Simulation summary

RbTaF3 (space group Pm-3m), -2.25% biaxial strain in the (001) plane, other dimensions held by GGA-PBEsol → frequency of the lowest Γ-point optical mode (negative values denote imaginary frequencies) 76.74 cm^-1
TiTaAgAl (space group Pmmm) by HISS → frequency of the lowest Γ-point optical mode (negative values denote imaginary frequencies) 133.8 cm^-1
MgZnCdHgSe4 (space group I-4) by r2SCAN meta-GGA → frequency of the lowest Γ-point optical mode (negative values denote imaginary frequencies) 39.58 cm^-1
GaB2NAs2 (space group P3m1) by GGA-PBEsol → frequency of the lowest Γ-point optical mode (negative values denote imaginary frequencies) 104.1 cm^-1
CoCuPd8 (space group Cmmm), at 9 GPa by r2SCAN meta-GGA → frequency of the lowest Γ-point optical mode (negative values denote imaginary frequencies) 93.91 cm^-1
SiSSe (space group Ima2), +1% equibiaxial strain in (010) by PET-OMAD-S+D3(BJ) (machine-learned potential) (remark: doubtful: it relaxed to a cell whose proportions differ from the given one's by over 8%) → frequency of the lowest Γ-point optical mode (negative values denote imaginary frequencies) 74.13 cm^-1
MgNi2Ga (space group P4/mmm) by HISS (remark: doubtful: it relaxed to a cell whose proportions differ from the given one's by over 8%) → frequency of the lowest Γ-point optical mode (negative values denote imaginary frequencies) 102.4 cm^-1
Mg4Sn3GeAs8 (space group P1) by PET-OMAD-S (machine-learned potential) → frequency of the lowest Γ-point optical mode (negative values denote imaginary frequencies) 42.63 cm^-1
Ag2Ni3Sn2 (space group R-3m) by GGA-PBEsol → frequency of the lowest Γ-point optical mode (negative values denote imaginary frequencies) 68.24 cm^-1, phonon-limited basal-plane resistivity at 300 K 9.503 micro-ohm cm, phonon-limited resistivity along the c axis at 300 K 26.25 micro-ohm cm, electron-phonon mass enhancement parameter λ 0.329, electronic mean free path ℓ at 300 K 9.294 nm
ReRh2 (space group Immm) by HISS → frequency of the lowest Γ-point optical mode (negative values denote imaginary frequencies) 132.5 cm^-1
HgCdSTe (space group P3m1) by r2SCAN meta-GGA → frequency of the lowest Γ-point optical mode (negative values denote imaginary frequencies) 24.38 cm^-1
VIr3 (space group Pm-3m) by HSE12+SOC → frequency of the lowest Γ-point optical mode (negative values denote imaginary frequencies) 120.7 cm^-1
Pt8NiPd (space group P4/m), +1.6% biaxial strain in the (001) plane by EAM (force field) → frequency of the lowest Γ-point optical mode (negative values denote imaginary frequencies) 73.09 cm^-1
wurtzite AlN, +2.25% [0001]/[11-20] shear strain by r2SCAN meta-GGA → frequency of the lowest Γ-point optical mode (negative values denote imaginary frequencies) 249.3 cm^-1, average ε∞ 4.203, orientationally averaged refractive index in the long-wavelength limit 2.050; vs measured: unstrained AlN (P63mc): electronic permittivity 4.6, refractive index 2.15 (infrared)
CdTiSeO6 (space group P312), on the lattice of CdTiTeO6 by PET-OMAD-S+D3(BJ) (machine-learned potential) → frequency of the lowest Γ-point optical mode (negative values denote imaginary frequencies) 91.57 cm^-1
In2GaP2As (space group P3m1) by r2SCAN meta-GGA → frequency of the lowest Γ-point optical mode (negative values denote imaginary frequencies) 46.93 cm^-1, mean phonon thermal conductivity κph at a temperature of 300 K 22.92 W/(m·K), κ_lat ⊥ c at 300 K 23.04 W/(m·K), lattice thermal conductivity in the c direction at 300 K 22.67 W/(m·K), isotopically pure lattice thermal conductivity κ_pure at 300 K, averaged over x, y and z 23.08 W/(m·K)